{"formula": "bare (100) face of TiN", "case": "surface Ti atom (bonded to 5 N, and to N of the adsorbate; 0.2 Å above the adsorbate-free surface's top heavy atom) beside intact adsorbed NH2, adsorbed at an areal density of 0.86/nm²", "xc": "r²SCAN on r²SCAN+rVV10 geometries", "Bader charge of Ti (ground state) [e]": 1.99, "Bader charge of Ti (with the core hole, counting its charge) [e]": 1.61}
{"formula": "the reaction Al(C2H5)2* + TiCl4* → Al(C2H5)2Cl* + TiCl3* on Al-terminated Al3Ti(110)", "xc": "RPBE//rev-vdW-DF2", "activation barrier from the separately adsorbed reactants [eV]": 0.64}
{"formula": "W monomer on a monolayer of Pd strained pseudomorphically to Mo(110)", "xc": "DFT-PBEsol", "remark": "the same calculation in r2SCAN+rVV10 missed its lab check on metal adatoms; the adatom is metastable, as it's lower once it enters or rearranges the surface; the added element's arrangement is assumed", "adsorption energy from the free atom (negative if bound) [eV]": -5.050}
{"formula": "the asymmetric 48.9° grain boundary (1 -4 0)/(-10 -2 7) (Σ51) in CsCl-type RhAl", "xc": "LAK + Landauer transport", "remark": "the same calculation in r2SCAN missed its lab check on pure metals' clean boundaries", "specific resistance [fΩ m²]": 4.57, "mean electron reflection probability (incident from the (1 -4 0) grain) [%]": 67.4, "mean electron reflection probability (incident from the (-10 -2 7) grain) [%]": 64.5, "Landauer conductance per area [×10¹⁵ S/m²]": 0.1443}
{"formula": "gaseous TiCl4(SMe2)", "case": "name: tetrachloro(dimethyl sulfide)titanium", "xc": "PBE0-D3(BJ)//ωB97X-D3(BJ)", "remark": "not checked against measurements", "vertical ionization energy [eV]": 9.52, "adiabatic ionization energy (the cation is in loosely held pieces) [eV]": 8.60, "vertical electron affinity [eV]": 2.15, "adiabatic electron affinity [eV]": 2.63, "anion vertical detachment energy [eV]": 2.99}
{"formula": "gaseous Ca(O2CH)2", "case": "name: bis(formato)calcium", "xc": "CCSD(T)//ωB97X-D3(BJ)", "remark": "not checked against measurements", "vertical ionization energy [eV]": 11.20, "adiabatic ionization energy (the cation is rearranged) [eV]": 10.00, "adiabatic electron affinity [eV]": 0.34, "anion vertical detachment energy [eV]": 0.74}
{"formula": "wurtzite AlN with Si on 4.17% of the cation sites and C on 4.17% of the anion sites", "case": "zero pressure, one Al46Si2C2N46 SQS", "xc": "r²SCAN+rVV10", "effective coordination number of Al": 4.0, "mean bond length of Al [Å]": 1.893, "effective coordination number of Si": 4.0, "mean bond length of Si [Å]": 1.798, "effective coordination number of N": 4.0, "mean bond length of N [Å]": 1.888}
{"formula": "Si–H bond-breaking reaction of SiH3-H with water in the aqueous phase", "case": "microsolvated by 3 additional waters, in pure water, direct adduct-free channel", "xc": "ωB97M-V/SMD//B3LYP-D4", "remark": "this method missed its lab check", "Gibbs energy barrier at 25 °C (largest rise from the reactants or any minimum reached first) [kJ/mol]": 130.1, "log10 of the Eyring rate per bond in s⁻¹ (25 °C, in pure water)": -10.0}
{"formula": "antiparallel ZrSe2 homobilayer switching from AbC AcB to AbC BaC stacking by interlayer sliding", "case": "biaxial strain of -2%, stacking sequence read from the bottom up, capital letters denote anions", "xc": "rev-vdW-DF2", "remark": "not checked against measurements", "lattice constant (fixed at the lone layer's with this strain) [Å]": 3.693, "2D elastic constant C11 of one layer [N/m]": 75.6, "2D elastic constant C12 of one layer [N/m]": 17.0}
{"formula": "Nb(110) slab with a single B-for-Nb substitution at 4.6 Å depth", "xc": "RPBE on rescaled rev-vdW-DF2 geometries", "remark": "the same calculation in rev-vdW-DF2 missed its lab check on pure metals", "substitution energy (B taken from gaseous BH3 minus 3/2 H2, Nb returned to solid Nb) [eV]": 0.49}
{"formula": "freestanding (101)-oriented tetragonal ZrO2 (P42/nmc) thin film with a thickness of 5 cation layers", "case": "Miller indices referred to a 3.6 × 3.6 × 5.2 Å cell, 3 NH3 adsorbed per 45 Å² surface cell on each side", "xc": "r²SCAN on r²SCAN+rVV10 geometries", "remark": "not checked against measurements; it may have no barrier to the lower form; only metastable", "surface energy (mean of both faces, relative to the crystal and free NH3 at 0 K) [J/m2]": 0.39, "energy relative to the bulk monoclinic (P21/c) phase and free NH3 at 0 K [meV per cation]": 190.1, "energy change from the bare film (per NH3 taken up, negative if favorable) [eV]": -0.804}
{"formula": "amorphous Si3N4 with 4.3 NH2 and 4.3 NH per nm²", "case": "reaction [C2H3O2]* + HfCp2Me2 → Me* + [C2H3O2]Hf(C5H5)2Me (HfCp2Me2 = bis(cyclopentadienyl)dimethylhafnium) at a full inhibitor layer of acetic acid (bound by AcOH + NH2* → C2H3O2* + NH3; 4.3 per nm²), less one molecule per cell,, 1.16 nm² cell", "xc": "r²SCAN+rVV10", "remark": "one patch of a glass that a learned potential made; the slab has a lower form", "Bader charge of the reacting Si atom at the transition state [e]": 3.07, "Bader charge of the reacting O atom at the transition state [e]": -1.40, "Bader charge of the reacting Hf atom at the transition state [e]": 2.17, "Bader charge of the reacting C atom at the transition state [e]": -0.75}
{"formula": "gaseous AgI", "case": "name: silver monoiodide", "xc": "B2GP-PLYP-D3(BJ)//ωB97X-D3(BJ)", "remark": "not checked against measurements; includes a large, rough spin-orbit shift", "adiabatic ionization energy [eV]": 8.57}
{"formula": "amorphous HfO2 with 6.7×10¹⁴ OH/cm²", "case": "(cyclopentadienyl)tris(dimethylamido)hafnium adsorbed on a full inhibitor layer of pivalic acid (bound by tBuCOOH + OH* → C5H9O2* + H2O; 3.3 per nm²), surface cell area 1.19 nm²", "xc": "r²SCAN+rVV10", "remark": "not checked against measurements; one patch of a glass that a learned potential made", "molecular adsorption energy (negative if bound) [eV]": -0.66}
{"formula": "amorphous In-Ga-Zn oxide (In:Ga:Zn = 4:2:3)", "case": "In atom (neighbours O at 2.09, 2.12, 2.14, 2.21 and 2.42 Å; nearest metal In at 3.07 Å; 4.55 Å from the defect) at an O vacancy (charge +1; the missing O was bonded to 4 In; nearest metals In at 2.2 Å, In at 2.3 Å, In at 2.4 Å, In at 2.5 Å and In at 3.2 Å)", "xc": "HSE06 on r²SCAN geometries", "remark": "a learned potential made the glass; it may ionize in a larger cell; this form is never the stable one in HSE06", "net s spin on the atom (in its PAW sphere) [electrons]": 0.012, "net p spin on the atom (in its PAW sphere) [electrons]": 0.003, "net d spin on the atom (in its PAW sphere) [electrons]": 0.000}
{"formula": "gallium zinc oxide (amorphous, 1 Ga per 1 Zn)", "case": "Ga atom (neighbours O at 1.75, 1.83 and 1.83 Å; nearest metal Zn at 2.66 Å; 2.08 Å from the defect) at an O vacancy holding one H (charge 0; as H on metal; the missing O was bonded to 2 Ga and 2 Zn; nearest metals Zn at 1.9 Å, Ga at 2.1 Å, Ga at 2.1 Å, Zn at 2.3 Å and Zn at 3.2 Å)", "xc": "LAK on r²SCAN geometries", "remark": "not checked against measurements; a learned potential made the glass; the isotropic part lacks core polarization; this form is never the stable one in HSE06", "isotropic ⁶⁹Ga hyperfine coupling [MHz]": 377, "principal ⁶⁹Ga hyperfine value (smallest in size) [MHz]": 321, "principal ⁶⁹Ga hyperfine value (middle in size) [MHz]": 322, "principal ⁶⁹Ga hyperfine value (largest in size) [MHz]": 489}
{"formula": "cubic yttrium(III) oxide", "case": "In dopant on an Y site (InY), Wyckoff 8a site, 6-fold coordinated by O, mean neighbour distance 2.28 Å", "xc": "DFT-HSE06", "remark": "this charge state isn't settled", "distance from the In atom to its nearest neighbour, O (charge +2) [Å]": 2.09, "displacement of the In atom from the lattice site (charge +2) [Å]": 0.35, "distance from the In atom to its nearest neighbour, O (charge 0) [Å]": 2.23, "displacement of the In atom from the lattice site (charge 0) [Å]": 0.00, "distance from the In atom to its nearest neighbour, O (charge -2) [Å]": 2.61, "displacement of the In atom from the lattice site (charge -2) [Å]": 0.34}
{"formula": "interstitial metal atom, Cd, in a-SiN:H with hydrogen concentration of 20 at.%", "case": "averaged over the lowest-energy site in each cell", "xc": "DD-PBE0 on r²SCAN geometries", "remark": "not checked against measurements; the glass is a bond-switching model", "transition level above valence band (+2/0) [eV]": 2.67}
{"formula": "Hf on Ta's site in amorphous Ta4N5", "case": "mean over sites", "xc": "DFT-r2SCAN", "remark": "a learned potential made the glass", "Bader charge of Hf [e]": 2.11, "Bader volume of Hf [Å³]": 11.7, "magnetic moment of Hf [μB]": 0.0, "distance from Hf to its nearest atom [Å]": 2.10}
{"formula": "amorphous Ga2O3 (a-Ga2O3)", "case": "O atom (bonded to 3 Ga at 1.86 to 1.96 Å), quenched, defect-free, sample ID 4", "xc": "LAK on r²SCAN geometries", "remark": "such values missed their lab check; a learned potential made the glass", "quadrupole coupling C_Q of ¹⁷O [MHz]": 5.44}
{"formula": "amorphous InGaZnO4", "case": "O atom (bonded to 4 In; 3.28 Å from the defect) at an O vacancy (charge +2; the missing O was bonded to 1 In, 1 Ga and 2 Zn; nearest metals Zn at 2.2 Å, Zn at 2.4 Å, In at 2.4 Å, Ga at 3.0 Å and In at 3.6 Å)", "xc": "DFT-r2SCAN", "remark": "not checked against measurements; a learned potential made the glass; includes a lasting rearrangement of the glass; without the cell's charged background, about 0.2 eV higher per unit of positive charge; with the core hole its sign may differ", "initial-state O 1s binding-energy shift (relative to its element's mean in the defect-free film) [eV]": 0.46, "initial-state O 1s binding-energy shift (relative to the same atom without the defect) [eV]": 0.04}
{"formula": "amorphous In-Ga-Zn oxide (In:Ga:Zn = 5:1:3)", "case": "metal with a share of the trapped electrons at an O vacancy (charge 0)", "xc": "HSE06 ΔSCF on r²SCAN geometries", "remark": "not checked against measurements; a learned potential made the glass; some sites may ionize in a larger cell; some sites aren't minima in HSE06", "core-level In 3d binding-energy shift (relative to its element's mean in the defect-free film, mean over 16 sites where that is In) [eV]": -0.34, "core-level In 3d binding-energy shift (relative to its element's mean in the defect-free film, lowest of 16 sites where that is In) [eV]": -0.84, "core-level In 3d binding-energy shift (relative to its element's mean in the defect-free film, highest of 16 sites where that is In) [eV]": 0.13, "scatter (1σ) of the core-level In 3d binding-energy shift (over 16 sites where that is In) [eV]": 0.29, "core-level In 3d binding-energy shift (relative to its element's mean in the defect-free film, mean over the 4 sites where it's bonded to 3 O) [eV]": -0.13, "core-level In 3d binding-energy shift (relative to its element's mean in the defect-free film, mean over the 6 sites where it's bonded to 4 O) [eV]": -0.33}
{"formula": "amorphous SiO2 with 4.1×10¹⁴ OH/cm²", "case": "reaction O-[C3H9Si]* + MoCp2H2 → O-MoH(C5H5)2* + [C3H9Si]H (MoCp2H2 = bis(cyclopentadienyl)dihydridomolybdenum) at a full inhibitor layer of (dimethylamino)trimethylsilane (bound by SiMe3(NMe2) + H* → SiC3H9* + C2H7N; 2.8 per nm²), surface cell area 1.45 nm²", "xc": "HSE06-D3(BJ)//r²SCAN+rVV10", "remark": "not checked against measurements; one patch of a glass that a learned potential made; the slab has a lower form", "reaction energy (from the separated reactants to the adsorbed products) [eV]": 1.41, "reaction energy (from the separated reactants to the separated products) [eV]": 0.86}
{"formula": "gaseous MnBr(CO)5⁺", "case": "doublet, cation of: bromopentacarbonylmanganese", "xc": "ωB97X-D3(BJ)", "remark": "a ground state's spin is unsure", "lowest Hirshfeld spin population on one carbonyl ligand": -0.01, "highest Hirshfeld spin population on one carbonyl ligand": 0.02}
{"formula": "rs-MgO (16-f.u. supercell, 1 Mg replaced with Be)", "case": "coherent (111) epilayer on VN substrate, SG Cm", "xc": "DD-PBE0 on r²SCAN+rVV10 geometries", "remark": "not checked against measurements", "theoretical band gap [eV]": 8.18}
{"formula": "single Ru atom adsorbed on a pseudomorphic Al single layer on Ru(0001)", "xc": "r²SCAN+rVV10", "remark": "the added element's arrangement is assumed", "distance to the nearest Al atom (at the easiest hop's saddle) [Å]": 2.26, "height above the clean surface's outermost atom (at the easiest hop's saddle) [Å]": 1.70, "magnitude of its Hirshfeld spin moment (at the easiest hop's saddle) [μB]": 0.00}
{"formula": "(Be, Hf)-codoped w-AlN with Be on 8.33% and Hf on 8.33% of cation sites", "case": "fully relaxed, single Al40Be4Hf4N48 SQS, single domain", "xc": "DFT (LDA)", "remark": "the same calculation in r2SCAN+rVV10 missed its lab check", "piezoelectric constant d33 [pm/V]": 10.8, "piezoelectric constant d31 [pm/V]": -4.1, "piezoelectric constant d15 [pm/V]": -3.0, "piezoelectric constant d33,f of a clamped film (along c) [pm/V]": 7.31}
{"formula": "aluminium nitride", "sg": "#186", "case": "WZ, [10-10] compression, other σij = 0", "xc": "DFT-r2SCAN", "remark": "on a k-mesh that may miss the band edges", "theoretical band gap (at 10% compressive strain) [eV]": 4.73, "theoretical band gap (at 12% compressive strain) [eV]": 4.61, "theoretical band gap (at 14% compressive strain) [eV]": 4.42, "theoretical band gap (at 15% compressive strain) [eV]": 4.32, "theoretical band gap (at 16% compressive strain) [eV]": 4.23}
{"formula": "oxygen vacancy (V_O) in amorphous indium gallium zinc oxide with In:Ga:Zn = 10:1:1", "xc": "DD-PBE0", "remark": "a learned potential made the glass; not checked against measurements", "standard deviation over sites of the lowest single-hop barrier (charge +2, the vacancy moves) [eV]": 0.26}
{"formula": "gas-phase dissociative electron attachment e⁻ + AsH(NHMe)2 → AsH(NHMe) + NHMe⁻", "xc": "B2GP-PLYP-D3(BJ)//ωB97X-D3(BJ)", "remark": "not checked against measurements", "thermochemical threshold energy at 0 K [eV]": 2.21}
{"formula": "H/Si(001)-(2×1) with ε∥ = −1.5%", "case": "neutral C atom on Si's site, 2.29 nm² supercell", "xc": "r²SCAN+rVV10", "mean length of the C atom's bonds to the host (in the sixth atomic layer) [Å]": 2.00, "mean length of the C atom's bonds to the host (in the ninth atomic layer) [Å]": 2.00}
{"formula": "zinc(II) oxide", "case": "As dopant on an O site (AsO), charge +1, spin 1, about C1 symmetry, nucleus: O with 4 Zn at 1.93 to 2.00 Å, 3.26 Å from the atom with the most spin, mean of 3 alike", "xc": "DD-PBE0 on HSE06 geometries", "isotropic ¹⁷O hyperfine coupling a [MHz]": -9.41, "axial ¹⁷O hyperfine coupling b (A∥ = a + 2b) [MHz]": -4.57, "quadrupole coupling eQVzz/h of ¹⁷O [MHz]": -1.00, "net spin on the atom (in its Voronoi cell) [electrons]": 0.056}